Relaxed structures from a DFT study of Fe on Ga's site near the interface of amorphous Al2O3 on amorphous InGa3Zn2O8

They can include metastable forms and reference structures, such as a clean host or a free molecule. Learned potentials proposed many of the starting structures, and made any amorphous part.

A periodic cell (Al52FeGa29In10O158Zn20, charge +1, net moment 4 μB), relaxed in r2SCAN:
270
Lattice="11 0 0 0 11 0 0 0 25.3497" pbc="T T T"
Ga 8.397 3.826 0.213
O 7.898 9.333 0.246
O 0.362 9.887 0.311
In 2.599 3.861 0.409
Zn 7.591 0.309 0.632
Zn 3.685 0.601 0.711
O 5.692 7.133 0.723
Ga 9.651 9.068 0.887
Ga 5.603 5.193 0.993
O 8.997 5.409 1.031
Ga 3.504 7.3 1.067
O 5.859 3.16 1.216
O 3.744 5.425 1.166
In 0.021 6.169 1.177
O 1.574 7.694 1.222
O 9.115 2.699 1.497
O 3.066 2.241 1.676
Zn 0.044 2.849 1.658
O 0.484 0.968 1.797
O 3.355 10.021 1.754
Zn 1.497 9.64 1.955
O 6.32 0.321 2.12
O 9.064 10.516 2.099
O 0.797 4.484 2.271
O 9.881 7.748 2.267
Ga 6.01 2.039 2.635
Zn 8.324 6.314 2.637
O 6.003 5.427 2.873
O 4.005 7.737 2.858
Ga 10.362 0.326 3.133
Zn 8.808 3.389 3.209
O 7.3 7.856 3.206
In 7.337 9.906 3.302
Ga 2.767 1.908 3.438
Ga 5.656 7.174 3.509
Ga 3.881 9.772 3.488
O 0.412 9.782 3.647
O 7.27 2.389 3.938
O 4.608 2.451 3.89
Zn 4.702 4.479 3.892
O 0.988 6.761 3.916
Ga 10.684 8.039 3.919
Ga 1.199 4.849 4.018
O 8.832 5.06 4.066
O 2.845 0.249 4.154
O 9.904 1.738 4.254
O 5.511 9.725 4.339
O 1.641 2.893 4.475
Zn 2.84 7.089 4.463
O 3.043 5.139 4.59
O 8.548 10.55 4.909
O 3.137 8.851 5.123
Ga 8.16 1.351 5.233
Zn 1.689 10.14 5.232
O 5.21 7.116 5.363
O 9.821 7.883 5.495
Ga 5.348 2.323 5.631
Zn 10.684 2.809 5.701
O 5.847 4.153 5.682
O 0.353 4.675 5.708
In 7.853 4.729 5.839
Ga 4.933 8.929 5.968
O 6.51 1.032 6.153
O 8.679 2.756 6.442
In 2.311 3.818 6.391
Zn 10.546 6.281 6.507
Zn 4.845 5.663 6.604
In 8.731 9.265 6.553
O 3.865 2.357 6.729
O 0.672 10.14 6.809
O 6.718 8.911 7.047
O 8.82 5.792 7.246
O 4.524 10.273 7.207
O 0.885 2.447 7.28
O 1.016 7.168 7.407
Zn 1.442 0.625 7.648
O 3.287 5.137 7.553
Ga 6.316 10.764 7.696
O 8.302 0.105 7.948
Ga 0.513 8.757 8.04
O 5.993 5.776 8.148
In 7.928 2.277 8.413
Zn 2.559 6.641 8.428
O 9.662 8.922 8.427
Ga 4.224 1.899 8.464
O 3.964 8.015 8.598
O 5.96 1.373 8.735
O 2.977 0.568 8.871
In 6.047 7.762 8.852
Ga 0.2 2.661 9.032
Zn 8.595 5.312 9.092
Ga 3.941 9.821 9.085
O 10.997 0.798 9.219
O 9.591 3.414 9.242
O 5.843 9.884 9.52
Ga 9.385 10.864 9.54
Ga 5.581 4.685 9.57
O 4.285 3.333 9.651
O 7.218 3.868 9.7
O 1.015 9.167 9.745
O 1.468 3.72 9.836
O 10.128 6.346 9.957
O 7.66 7.15 9.972
Ga 9.304 7.955 10.021
Zn 1.574 0.065 10.415
O 8.221 1.173 10.368
O 2.12 6.521 10.391
Zn 6.372 0.447 10.632
Ga 2.916 3.175 10.893
O 5.278 6.016 10.873
O 9.293 9.564 10.943
O 3.197 9.724 10.885
In 0.409 5.173 10.975
Ga 1.922 8.331 11.172
In 8.637 2.98 11.404
O 2.577 1.527 11.466
Ga 3.575 6.103 11.534
Zn 7.089 6.464 11.786
O 0.225 0.297 11.928
O 10.577 3.416 11.918
O 5.427 0.878 12.198
O 3.283 4.411 12.186
O 8.09 4.862 12.222
O 0.504 8.332 12.525
Ga 10.359 9.814 12.468
Zn 4.068 10.48 12.531
O 2.854 7.397 12.62
Ga 1.517 1.154 12.918
O 7.517 7.971 12.868
O 0.555 5.484 13.042
O 4.933 8.733 13.03
O 8.243 1.762 13.401
O 6.236 3.504 13.641
Al 10.951 3.906 13.608
Ga 6.329 1.565 13.673
Zn 4.495 4.317 13.737
O 2.438 10.771 13.659
Al 0.809 7.027 13.797
Fe 6.49 8.985 13.791
Al 7.778 4.395 13.89
O 1.069 2.542 13.963
Al 3.733 7.63 14.17
O 9.786 10.244 14.191
O 4.708 6.158 14.417
O 6.513 10.667 14.431
O 9.427 3.997 14.528
Ga 9.243 1.004 14.781
O 10.381 7.359 14.838
O 2.147 6.694 14.933
O 7.519 5.781 14.956
O 3.498 9.046 15.214
O 3.371 3.784 15.331
O 5.52 1.732 15.431
O 6.221 8.023 15.39
Al 2.329 10.397 15.403
Al 10.17 9.05 15.479
O 0.7 4.236 15.732
Al 8.911 6.668 15.7
Al 1.263 2.444 15.781
Al 2.271 5.141 15.758
Al 5.833 6.288 15.811
O 2.331 1.072 16.003
O 10.463 1.937 15.955
O 0.733 9.682 16.025
Al 6.359 0.357 16.196
O 8.174 0.479 16.192
O 8.704 8.41 16.245
Al 4.737 3.102 16.29
Al 9.887 3.743 16.339
O 5.766 4.54 16.576
Al 4.246 9.07 16.824
O 8.19 3.145 16.869
O 9.239 5.388 16.905
Al 7.039 8.515 16.921
O 5.788 9.885 16.954
O 4.339 7.357 17.147
Al 7.432 4.726 17.268
O 7.006 6.61 17.288
O 2.966 10.18 17.363
O 2.542 5.277 17.493
Al 8.204 1.56 17.606
O 4.234 2.271 17.742
O 1.57 2.622 17.723
Al 1.186 9.607 17.806
Al 2.764 1.101 17.861
O 6.561 1.117 17.984
Al 2.994 6.858 18.15
O 10.421 3.55 18.213
O 1.606 7.941 18.216
Al 1.302 4.34 18.425
O 10.484 9.181 18.468
O 1.089 0.268 18.555
O 9.499 0.96 18.631
Al 0.064 1.872 18.568
O 0.315 5.771 18.742
O 7.215 8.65 18.676
Al 9.63 5.111 18.996
Al 7.469 6.89 19.05
Al 5.246 1.66 19.13
O 7.678 4.84 19.061
Al 10.932 7.498 19.085
O 9.197 6.89 19.245
Al 9.599 10.35 19.456
O 3.526 0.893 19.575
O 4.767 9.244 19.62
O 3.58 6.703 19.795
Al 6.487 9.81 19.815
O 2.084 4.197 20.088
O 6.13 2.896 20.175
O 6.127 6.458 20.153
O 0.648 1.919 20.258
O 8.13 10.318 20.369
Al 1.148 0.169 20.481
O 5.84 0.441 20.451
Al 6.32 4.682 20.512
Al 4.95 7.747 20.619
O 2.231 9.73 20.596
Al 3.901 10.466 20.602
O 9.96 4.684 20.707
O 0.346 7.499 20.811
Al 3.09 5.443 20.884
O 10.591 10.42 20.879
Al 1.512 2.991 21.275
O 4.55 4.594 21.41
O 6.44 8.768 21.4
Al 6.744 1.71 21.485
Al 0.216 5.787 21.588
Al 1.877 8.149 21.591
O 8.421 2.337 21.917
O 3.735 8.158 21.914
O 7.355 4.864 22.031
O 1.968 6.21 21.992
Al 7.834 9.659 21.988
Al 9.01 4.163 22.1
O 1.211 0.448 22.29
O 2.899 2.421 22.255
O 0.616 3.947 22.404
O 4.098 10.908 22.428
Al 10.824 10.229 22.646
Al 4.329 3.371 22.657
O 7.186 0.139 22.82
O 5.792 2.415 22.842
O 9.287 9.058 22.787
O 9.949 5.928 22.863
Al 2.693 0.804 23.056
O 1.02 8.876 23.09
Al 6.729 5.733 23.444
O 5.175 6.392 23.4
Al 8.784 1.645 23.522
Al 9.413 7.434 23.547
Al 4.336 7.874 23.517
Al 5.524 10.789 23.511
O 10.139 0.528 23.926
O 9.413 3.53 23.896
O 7.726 7.105 24.001
Al 0.179 3.936 24.061
O 5.549 9.105 24.09
O 4.191 3.473 24.421
O 2.266 0.5 24.709
O 3.046 7.994 24.696
Al 5.815 2.566 24.759
O 6.759 4.549 24.82
Al 1.229 8.396 24.816
O 5.227 0.83 24.902
O 7.627 1.927 24.856
O 1.044 5.146 24.977
O 10.43 7.698 24.978
O 0.704 2.58 25.085
Al 6.709 8.15 25.051
Al 0.569 0.733 25.259

A periodic cell (Al52FeGa29In10O158Zn20, charge +2, net moment 3 μB), relaxed in r2SCAN:
270
Lattice="11 0 0 0 11 0 0 0 25.3497" pbc="T T T"
Ga 8.389 3.836 0.218
O 7.896 9.338 0.245
O 0.361 9.89 0.306
In 2.597 3.868 0.415
Zn 7.598 0.318 0.626
Zn 3.684 0.609 0.712
O 5.678 7.134 0.706
Ga 9.651 9.072 0.885
Ga 5.6 5.195 0.993
O 8.997 5.416 1.03
Ga 3.508 7.305 1.064
O 5.866 3.168 1.214
O 3.743 5.428 1.177
In 0.023 6.172 1.179
O 1.577 7.698 1.222
O 9.113 2.703 1.494
O 3.07 2.247 1.677
Zn 0.042 2.853 1.658
O 0.489 0.972 1.796
O 3.358 10.025 1.75
Zn 1.5 9.643 1.948
O 6.326 0.329 2.115
O 9.068 10.52 2.096
O 0.801 4.486 2.272
O 9.883 7.752 2.267
Ga 6.013 2.045 2.632
Zn 8.326 6.321 2.635
O 6.009 5.433 2.872
O 4.012 7.744 2.858
Ga 10.367 0.329 3.127
Zn 8.808 3.395 3.205
O 7.301 7.864 3.2
In 7.341 9.913 3.295
Ga 2.771 1.911 3.437
Ga 5.66 7.177 3.51
Ga 3.886 9.78 3.482
O 0.417 9.787 3.644
O 7.27 2.395 3.943
O 4.612 2.457 3.89
Zn 4.704 4.482 3.884
O 0.993 6.763 3.918
Ga 10.691 8.044 3.913
Ga 1.206 4.853 4.018
O 8.845 5.067 4.061
O 2.851 0.253 4.155
O 9.909 1.742 4.249
O 5.515 9.746 4.339
O 1.649 2.898 4.479
Zn 2.845 7.097 4.451
O 3.053 5.146 4.599
O 8.551 10.556 4.909
O 3.145 8.855 5.124
Ga 8.172 1.358 5.226
Zn 1.691 10.14 5.223
O 5.225 7.127 5.368
O 9.845 7.894 5.5
Ga 5.361 2.33 5.625
Zn 10.708 2.809 5.685
O 5.856 4.16 5.683
O 0.368 4.679 5.715
In 7.864 4.735 5.83
Ga 4.938 8.94 5.956
O 6.527 1.049 6.172
O 8.695 2.764 6.437
In 2.328 3.825 6.39
Zn 10.561 6.287 6.497
Zn 4.853 5.667 6.596
In 8.752 9.275 6.55
O 3.878 2.355 6.732
O 0.699 10.141 6.819
O 6.737 8.922 7.045
O 8.826 5.81 7.236
O 4.535 10.262 7.221
O 0.904 2.443 7.275
O 1.018 7.162 7.436
Zn 1.478 0.628 7.639
O 3.311 5.129 7.572
Ga 6.329 10.766 7.694
O 8.318 0.106 7.952
Ga 0.538 8.764 8.05
O 6.009 5.781 8.145
In 7.938 2.269 8.391
Zn 2.576 6.64 8.426
O 9.685 8.937 8.437
Ga 4.242 1.897 8.463
O 3.974 8.008 8.649
O 5.974 1.369 8.75
In 6.068 7.771 8.822
O 2.996 0.567 8.889
Ga 0.211 2.651 9.017
Zn 8.613 5.305 9.066
Ga 3.962 9.821 9.1
O 0.017 0.792 9.225
O 9.604 3.41 9.234
O 5.861 9.882 9.532
Ga 9.403 10.858 9.539
Ga 5.591 4.681 9.552
O 4.303 3.324 9.663
O 7.233 3.869 9.691
O 1.478 3.695 9.847
O 1.043 9.169 9.762
O 10.119 6.331 9.975
O 7.664 7.18 9.982
Ga 9.323 7.954 10.011
Zn 1.591 0.071 10.415
O 8.239 1.171 10.371
O 2.119 6.516 10.402
Zn 6.398 0.443 10.629
Ga 2.931 3.163 10.896
O 5.297 5.989 10.883
O 3.227 9.725 10.915
In 0.422 5.158 10.965
O 9.31 9.555 10.954
Ga 1.945 8.329 11.183
In 8.642 2.999 11.358
O 2.623 1.516 11.502
Ga 3.589 6.097 11.512
Zn 7.103 6.446 11.743
O 0.251 0.292 11.935
O 10.571 3.402 11.914
O 5.471 0.855 12.227
O 3.27 4.416 12.186
O 8.096 4.866 12.22
Ga 10.383 9.811 12.467
Zn 4.054 10.537 12.526
O 2.941 7.424 12.598
O 0.526 8.321 12.55
Ga 1.528 1.153 12.931
O 7.475 7.986 12.867
O 0.528 5.471 13.04
O 4.97 8.758 13.116
O 8.225 1.752 13.418
Al 10.928 3.89 13.599
Ga 6.337 1.627 13.66
O 6.224 3.538 13.655
Zn 4.472 4.332 13.726
O 2.453 10.769 13.678
Al 0.731 7.005 13.807
Al 7.775 4.417 13.885
Fe 6.475 8.922 13.851
O 1.051 2.534 13.971
Al 3.623 7.573 14.233
O 9.787 10.237 14.188
O 6.54 10.557 14.448
O 9.409 3.997 14.531
O 4.676 6.166 14.459
Ga 9.232 0.988 14.783
O 7.487 5.813 14.934
O 2.098 6.669 14.915
O 10.337 7.354 14.853
O 3.478 9.018 15.243
O 3.374 3.778 15.319
O 6.241 8.045 15.321
O 5.523 1.694 15.399
Al 2.322 10.393 15.417
Al 10.163 9.057 15.488
O 0.682 4.223 15.741
Al 8.874 6.67 15.72
Al 1.231 2.426 15.79
Al 2.249 5.112 15.755
Al 5.79 6.258 15.843
O 2.317 1.071 16.007
O 10.439 1.925 15.954
O 0.728 9.677 16.031
Al 6.351 0.344 16.215
O 8.159 0.454 16.191
O 8.684 8.425 16.241
Al 4.732 3.08 16.271
Al 9.866 3.728 16.341
O 5.762 4.524 16.58
O 8.168 3.118 16.869
O 9.195 5.371 16.895
Al 7.052 8.537 16.948
Al 4.213 9.063 16.868
O 5.775 9.847 16.924
O 4.356 7.331 17.116
O 6.982 6.651 17.25
Al 7.423 4.695 17.275
O 2.957 10.19 17.37
O 2.546 5.264 17.481
Al 8.196 1.536 17.611
O 4.237 2.254 17.723
O 1.555 2.622 17.726
Al 1.179 9.608 17.819
Al 2.75 1.108 17.87
O 6.544 1.087 17.972
Al 2.999 6.839 18.143
O 10.395 3.541 18.209
O 1.623 7.937 18.192
Al 1.293 4.338 18.421
O 10.484 9.173 18.465
O 1.079 0.271 18.556
O 9.49 0.943 18.632
Al 0.048 1.869 18.582
O 0.298 5.771 18.685
O 7.218 8.656 18.688
O 7.661 4.861 19.046
Al 9.622 5.111 18.992
Al 5.238 1.655 19.136
Al 7.46 6.887 19.054
Al 10.932 7.489 19.071
O 9.191 6.891 19.219
Al 9.594 10.336 19.468
O 3.519 0.898 19.573
O 4.761 9.242 19.6
O 3.579 6.699 19.786
Al 6.482 9.812 19.833
O 2.062 4.21 20.085
O 6.114 6.458 20.142
O 6.139 2.891 20.162
O 0.639 1.921 20.262
O 5.83 0.439 20.446
O 8.125 10.317 20.379
Al 1.141 0.17 20.488
Al 6.297 4.679 20.523
Al 4.946 7.749 20.623
O 2.223 9.729 20.579
Al 3.893 10.465 20.601
O 9.959 4.694 20.698
O 0.353 7.483 20.79
Al 3.082 5.447 20.884
O 10.59 10.412 20.881
Al 1.501 2.998 21.278
O 4.54 4.585 21.394
O 6.429 8.765 21.395
Al 6.746 1.703 21.497
Al 0.216 5.787 21.599
Al 1.87 8.153 21.589
O 8.422 2.346 21.919
O 3.728 8.172 21.905
O 7.35 4.873 22.024
O 1.969 6.216 21.997
Al 7.82 9.661 22.002
Al 9.008 4.179 22.099
O 1.208 0.447 22.289
O 2.888 2.431 22.255
O 0.605 3.96 22.403
O 4.088 10.914 22.421
Al 4.32 3.377 22.661
Al 10.816 10.233 22.654
O 7.157 0.141 22.804
O 5.786 2.428 22.836
O 9.278 9.063 22.791
O 9.934 5.936 22.854
Al 2.688 0.811 23.057
O 1.01 8.873 23.083
Al 6.723 5.74 23.441
O 5.167 6.393 23.362
Al 8.807 1.682 23.532
Al 4.33 7.875 23.511
Al 5.509 10.793 23.513
Al 9.404 7.438 23.553
O 10.14 0.538 23.926
O 9.415 3.54 23.898
O 7.715 7.112 23.999
Al 0.181 3.941 24.067
O 5.543 9.107 24.084
O 4.188 3.483 24.422
O 2.266 0.504 24.709
O 3.041 7.992 24.689
O 7.626 1.934 24.848
Al 5.814 2.573 24.755
O 6.755 4.557 24.815
Al 1.227 8.396 24.813
O 5.22 0.84 24.897
O 1.045 5.153 24.976
O 10.428 7.699 24.977
O 0.705 2.584 25.085
Al 6.703 8.159 25.053
Al 0.571 0.737 25.262

A periodic cell (Al52FeGa29In10O158Zn20, net moment 5 μB), relaxed in r2SCAN:
270
Lattice="11 0 0 0 11 0 0 0 25.3497" pbc="T T T"
Ga 8.432 3.805 0.187
O 7.92 9.338 0.248
O 0.377 9.884 0.303
In 2.612 3.861 0.415
Zn 7.669 0.343 0.687
Zn 3.701 0.59 0.718
O 5.724 7.13 0.734
Ga 9.67 9.059 0.877
Ga 5.621 5.191 1.017
O 9.02 5.382 1.038
Ga 3.519 7.303 1.077
O 5.863 3.158 1.23
O 3.761 5.429 1.158
In 0.04 6.156 1.171
O 1.59 7.692 1.213
O 9.13 2.664 1.481
Zn 0.057 2.837 1.649
O 3.083 2.237 1.676
O 3.386 9.996 1.746
O 0.496 0.956 1.792
Zn 1.52 9.646 1.947
O 6.329 0.324 2.118
O 9.076 10.514 2.1
O 9.891 7.736 2.241
O 0.829 4.465 2.257
Zn 8.341 6.298 2.642
Ga 6.008 2.039 2.654
O 6.001 5.421 2.899
O 4.012 7.723 2.871
Ga 10.381 0.314 3.136
Zn 8.822 3.338 3.198
O 7.312 7.838 3.22
In 7.329 9.893 3.29
Ga 2.783 1.915 3.442
Ga 5.661 7.171 3.541
Ga 3.898 9.739 3.492
O 0.428 9.769 3.631
O 4.616 2.449 3.913
O 7.283 2.365 3.947
O 1.019 6.746 3.868
Ga 10.711 8.019 3.888
Zn 4.721 4.482 3.955
Ga 1.208 4.835 4.012
O 8.839 5.015 4.042
O 2.871 0.241 4.119
O 9.906 1.71 4.264
O 5.521 9.684 4.355
O 1.645 2.881 4.479
Zn 2.845 7.078 4.518
O 3.04 5.126 4.617
O 8.525 10.526 4.908
O 3.14 8.853 5.13
Zn 1.721 10.175 5.22
Ga 8.149 1.321 5.261
O 5.183 7.095 5.378
O 9.759 7.803 5.39
Ga 5.328 2.298 5.67
Zn 10.686 2.8 5.699
O 5.845 4.131 5.716
O 0.344 4.671 5.691
In 7.864 4.679 5.814
Ga 4.922 8.917 6.029
O 6.508 1.027 6.194
In 2.307 3.848 6.415
O 8.676 2.723 6.458
Zn 10.509 6.274 6.502
In 8.596 9.131 6.459
O 3.834 2.357 6.743
Zn 4.904 5.68 6.678
O 0.665 10.183 6.753
O 6.637 8.889 7.091
O 8.797 5.748 7.234
O 4.488 10.313 7.213
O 0.862 2.488 7.294
O 1.069 7.152 7.258
O 3.323 5.131 7.598
Zn 1.363 0.65 7.672
Ga 6.29 10.707 7.764
Ga 0.511 8.734 7.895
O 8.264 0.078 8.019
O 9.664 8.651 8.134
O 6.05 5.753 8.216
In 7.844 2.274 8.427
Zn 2.502 6.621 8.438
Ga 4.161 1.867 8.48
O 3.874 8.038 8.513
O 5.903 1.349 8.756
O 2.9 0.561 8.879
Ga 0.137 2.729 9.031
Zn 8.412 5.321 9.08
Ga 3.832 9.829 9.069
O 10.935 0.869 9.222
O 9.493 3.415 9.241
In 5.839 7.668 9.175
Ga 9.32 0.013 9.62
Ga 5.469 4.662 9.613
O 0.941 9.152 9.616
O 5.726 9.862 9.577
O 4.201 3.27 9.698
O 1.403 3.779 9.838
O 7.119 3.847 9.792
Ga 9.271 7.957 9.775
O 10.003 6.3 9.936
O 7.617 7.188 10.089
Zn 1.408 0.007 10.417
O 8.112 1.219 10.432
O 1.968 6.553 10.379
Zn 6.26 0.461 10.657
O 5.016 6.126 10.673
O 9.234 9.543 10.695
Ga 2.803 3.138 10.929
O 3.075 9.693 10.875
In 0.302 5.192 10.991
Ga 1.744 8.354 11.15
O 2.306 1.511 11.444
In 8.558 3.031 11.423
Ga 3.416 6.115 11.516
O 0.012 0.05 11.932
O 10.516 3.404 11.915
Zn 7.907 6.805 12.031
O 5.32 0.9 12.219
O 3.259 4.404 12.175
O 8.163 4.968 12.284
O 0.337 8.237 12.45
Ga 9.939 9.562 12.491
Zn 4.033 10.384 12.534
O 2.713 7.401 12.648
Ga 1.276 0.988 12.89
O 8.264 8.438 12.919
O 4.981 8.683 12.986
O 0.556 5.438 13.056
O 8.245 1.81 13.414
O 6.258 3.528 13.582
Al 10.93 3.866 13.611
O 2.364 10.723 13.63
Ga 6.315 1.568 13.662
Zn 4.518 4.363 13.702
Al 0.874 7.015 13.755
Fe 6.629 9.027 13.786
Al 7.783 4.413 13.916
O 0.953 2.425 13.955
Al 3.811 7.685 14.072
O 9.839 10.292 14.267
O 4.739 6.19 14.401
O 6.557 10.768 14.412
O 9.424 3.992 14.562
Ga 9.233 1.002 14.793
O 7.56 5.835 14.943
O 2.165 6.683 14.947
O 10.45 7.355 14.856
O 3.535 9.065 15.18
O 3.403 3.803 15.298
O 5.55 1.787 15.445
O 6.291 8.047 15.365
Al 2.333 10.387 15.373
Al 10.22 9.052 15.485
O 0.721 4.199 15.713
Al 2.28 5.132 15.737
Al 8.977 6.679 15.701
Al 1.236 2.402 15.765
Al 5.835 6.338 15.815
O 2.345 1.062 15.993
O 10.449 1.932 16.025
O 0.779 9.669 16.05
Al 6.382 0.38 16.166
O 8.188 0.491 16.229
Al 4.748 3.138 16.281
O 8.766 8.404 16.278
Al 9.895 3.737 16.359
O 5.789 4.576 16.563
Al 4.283 9.084 16.781
O 8.194 3.164 16.914
O 9.259 5.396 16.919
Al 7.087 8.54 16.909
O 5.821 9.899 16.93
O 4.378 7.368 17.125
Al 7.444 4.756 17.279
O 7.02 6.635 17.3
O 3.009 10.178 17.367
O 2.559 5.273 17.481
Al 8.214 1.567 17.628
O 4.244 2.301 17.736
O 1.587 2.615 17.72
Al 2.788 1.105 17.843
Al 1.233 9.607 17.813
O 6.57 1.117 18.007
Al 3.028 6.858 18.121
O 10.449 3.563 18.227
O 1.641 7.939 18.228
Al 1.325 4.337 18.419
O 10.525 9.189 18.485
O 1.12 0.268 18.56
Al 0.083 1.873 18.557
O 9.515 0.97 18.657
O 7.25 8.686 18.676
O 0.344 5.772 18.768
Al 9.652 5.12 19.005
Al 7.5 6.924 19.047
Al 5.254 1.682 19.114
O 7.693 4.87 19.074
Al 10.966 7.506 19.088
O 9.227 6.903 19.253
Al 9.626 10.354 19.461
O 3.563 0.902 19.568
O 4.804 9.274 19.633
O 3.621 6.708 19.774
Al 6.52 9.846 19.82
O 6.128 2.945 20.148
O 2.121 4.194 20.079
O 6.165 6.499 20.168
O 0.673 1.923 20.255
O 8.164 10.328 20.388
Al 1.169 0.176 20.481
O 5.883 0.482 20.474
Al 6.346 4.724 20.509
Al 4.973 7.771 20.616
O 2.259 9.739 20.6
Al 3.921 10.482 20.606
O 9.969 4.677 20.716
O 0.367 7.512 20.817
Al 3.117 5.453 20.864
O 10.617 10.425 20.886
Al 1.541 2.995 21.268
Al 6.741 1.793 21.436
O 4.574 4.617 21.418
O 6.457 8.805 21.42
Al 0.236 5.789 21.579
Al 1.901 8.151 21.589
O 8.419 2.33 21.911
O 3.76 8.158 21.914
O 7.372 4.865 22.039
O 1.993 6.215 21.973
Al 7.873 9.654 21.996
Al 9.027 4.152 22.118
O 2.929 2.421 22.25
O 1.241 0.45 22.294
O 0.652 3.954 22.4
O 4.134 10.911 22.431
Al 10.856 10.224 22.646
Al 4.346 3.386 22.658
O 5.809 2.419 22.834
O 9.322 9.044 22.781
O 7.28 0.129 22.895
O 9.979 5.939 22.853
Al 2.724 0.807 23.062
O 1.054 8.877 23.091
O 5.205 6.402 23.411
Al 8.684 1.49 23.473
Al 6.752 5.728 23.46
Al 9.438 7.427 23.546
Al 4.362 7.88 23.52
Al 5.563 10.797 23.52
O 10.137 0.503 23.91
O 9.427 3.563 23.887
O 7.752 7.101 24.01
Al 0.19 3.925 24.052
O 5.574 9.111 24.099
O 4.206 3.479 24.42
O 2.282 0.496 24.711
O 3.072 7.994 24.697
Al 5.826 2.576 24.772
O 6.77 4.538 24.829
Al 1.253 8.391 24.815
O 5.226 0.846 24.892
O 7.635 1.927 24.857
O 1.062 5.134 24.97
O 10.457 7.691 24.97
O 0.713 2.568 25.077
Al 6.732 8.15 25.059
Al 0.578 0.728 25.248
